Computed values

We ran transition-state theory on HSE06-D3(BJ)//r2SCAN+rVV10 with a ωB97M-V cluster correction on the etch step (*O)Si(OH)3 + H2O(g) → *OH + Si(OH)4(g) (H2O breaking the last Si-O back bond, with a neighbouring group of the surface as the proton's relay; once the site has reacted with 2 H2O) on α-cristobalite SiO2(101) slab terminated by 4.9 single Si–OH groups per nm² of surface (1.63 nm² cell) (remark: r2SCAN+rVV10 missed its lab check on barriers) and found that its log10 of the elementary-step rate per free surface site in s⁻¹ from the gas at p = 1 Torr and T = 25 °C is -16.7, its log10 of the elementary-step rate per free surface site in s⁻¹ from the gas at p = 1 Torr and T = 250 °C is -9.3, its log10 of the elementary-step rate per free surface site in s⁻¹ from the gas at p = 1 Torr and T = 600 °C is -5.2, its common logarithm of the rate coefficient in s⁻¹ for crossing the barrier from the adsorbed state at 25 °C is -15.8, its common logarithm of the rate coefficient in s⁻¹ for crossing the barrier from the adsorbed state at 250 °C is -4.0 and its common logarithm of the rate coefficient in s⁻¹ for crossing the barrier from the adsorbed state at 600 °C is 2.3.
When the reaction MoCp2H2 → MoH2(C5H5)* + C5H5* (MoCp2H2 = bis(cyclopentadienyl)dihydridomolybdenum) at a full inhibitor layer of aniline (bound by aniline → C6H6N* + ½ H2; 4.5 per nm²) on pristine (100) surface of TiN (1.78 nm² cell) is calculated with r2SCAN+rVV10 (remark: not checked against measurements; from a constrained structure, not a true saddle; its electronic state is in doubt; the inhibitors move aside, over an unknown barrier), the surface reaction barrier starting from the adsorbed state is 4.53 eV.
We ran ωB97M-V//PBE0-D3(BJ) on gaseous MoF4 and found that its spin multiplicity of the lowest-energy spin state is 3.
When an O atom (neighbours Ga at 1.92 Å (which has 5 O), Zn at 1.94 Å (4 O), Zn at 2.08 Å (5 O), In at 2.36 Å (6 O)) in amorphous InGaZnO4 quenched at 270 K/ps (defect-free, quenched sample 7) is calculated with r2SCAN meta-GGA (remark: not checked against measurements; a learned potential made the glass), the O 1s binding energy shift in the initial-state approximation, relative to the O mean in the pristine film is -0.22 eV.